First-principles data

gas-phase reaction Al(N(CH3)2)I2 → Al(N(CH3)2)I + I
functional: rev-vdW-DF2//PBE0-D3(BJ)
remark: not checked against measurements
reaction enthalpy at 298 K: 319.1 kJ/mol

gas-phase ligand exchange via proton transfer TaCl5 + (CH3)2NNH2 → Ta(CH3N(CH3)NH)Cl4 + HCl
functional: PW6B95-D3(BJ)//ωB97X-D3(BJ)
remark: the same calculation in ωB97M-V missed its lab check on transition metals' reaction enthalpies
reaction enthalpy at 298 K: -26.6 kJ/mol

gas-phase reaction Ni(Me-amd)2 → Ni(CH3NCNCH3)(Me-amd) + CH3, Me-amd: N,N'-dimethylacetamidinate
functional: ωB97M-V//PBE0-D3(BJ)
remark: not checked against measurements
reaction enthalpy at 298 K: 344.0 kJ/mol

homogeneous gas reaction in which BCl3 and SiH4 swap ligands to yield BHCl2 and SiH3Cl
functional: r²SCAN-D4//ωB97X-D3(BJ)
remark: not checked against measurements
reaction enthalpy at 298 K: -9.8 kJ/mol

gas-phase reaction SiMe3(OEt) → SiMe3(OH) + C2H4
functional: CCSD(T)//PBE0-D3(BJ)
remark: not checked against measurements
reaction enthalpy at 298 K: 52.2 kJ/mol

gas-phase silylation reaction ZrCl4 + SiH4 → Zr(SiH3)Cl3 + HCl
functional: PBE0-D3(BJ)//ωB97X-D3(BJ)
remark: not checked against measurements
reaction enthalpy at 298 K: 189.6 kJ/mol

gas-phase reaction Al(CH3CH2CH2CH2)(CH3)2 → Al(CH3CH2CH2CH2)(CH3) + CH3
functional: rev-vdW-DF2//PBE0-D3(BJ)
remark: not checked against measurements
reaction enthalpy at 298 K: 328.6 kJ/mol

gas-phase ligand exchange Cu(acac)2 + AlH(CH3)2 → CuH(acac) + Al(acac)(CH3)2, acac: acetylacetonate
functional: r²SCAN-D4//ωB97X-D3(BJ)
remark: not checked against measurements
reaction enthalpy at 298 K: -109.5 kJ/mol